We ran r²SCAN on GdN (gadolinium(III) nitride) (#225) and found that its magnetisation is 2.65 T and its spin polarisation at Fermi level is 100 %. Measurements on it find a saturation moment per atom of 3.5 μB.
When In3AgTi12 (#123) is calculated with r²SCAN, the magnetisation is 0.69 T and the spin polarisation at Fermi level is 44 %.